When cubic InZnNiTi [F-43m] is calculated with PET-OMat-S (machine-learned potential) (remark: without LO-TO splitting), the ω_max(Γ) is 209 cm^-1.